Simulation summary

Compound	Symmetry	lab value	Method	Remark	Formation energy [eV per atom]
sodium hexafluorobismuthate	No. 149	-	PET-MAD-S 1.6 (machine-learned potential)	-	-2.35
PbCdBr2I2	No. 12	-	PET-OMat-S+D3(BJ) (machine-learned potential)	-	-1.01
silver aluminum gallium selenide (Ag3Al2GaSe6)	No. 5	-	rSCAN	doubtful: it includes the strain energy of another functional's geometry	-0.64
Nb2OsNiSn2	I-42d	-	PET-OMat-S (machine-learned potential)	-	-0.21
LiAg5In2Al4Se12	No. 82	-	HSE06	-	-0.77
YHfCu4Al2 intermetallic	No. 187	-	PBEsol	-	-0.37
LaRuAsO	No. 129	-	vdW-DF-C09	doubtful: it includes the strain energy of another functional's geometry	-1.96
Cu2Al2Te2SeS	No. 1	-	r2SCAN	-	-0.62
BaScAuTe3	Cmcm	-	r2SCAN	-	-1.32
ScCu2Al	Fm-3m	-	r2SCAN	-	-0.45
Mg2TeH2	No. 139	-	PBEsol	-	-0.35
Ti3MoSi2Ge2	Pmm2	-	LDA	-	-0.45
tantalum niobium molybdenum carbide (Ta2NbMo3C3)	No. 156	-	PET-OMat-S (machine-learned potential)	-	-0.38
rubidium potassium silver selenide (RbKAg2Se2)	No. 99	-	PBEsol+D3(BJ)-ATM	-	-0.65
Cu2CdSnS2Te2	Fmm2	-	r2SCAN+SOC	-	-0.36
CsBiSeTe	R3m	-	HSE06	-	-0.75
NiAgAl	Cmcm	-	PBEsol	-	-0.30
Cu3Sn intermetallic	No. 221	Cu3Sn (ε): formation enthalpy = -30 kJ/mol	HSE06	-	0.00
silver gold cobalt oxide (Ag2AuCoO4)	No. 6	-	LDA	doubtful: it includes the strain energy of another functional's geometry	-0.41
CdSnZn2Te4	I-4	-	PBEsol+D3(BJ)	-	-0.05
titanium zinc nitride (Ti2ZnN)	No. 166	-	r2SCAN+D3(BJ)-ATM	-	-1.17
NiSn4 intermetallic	No. 69	-	optPBE-vdW	-	-0.05
Mg3ZnGe2O8	No. 164	-	r2SCAN	-	-2.27
sodium thallium aluminum fluoride (NaTl2AlF6)	No. 225	-	HSE06	-	-2.84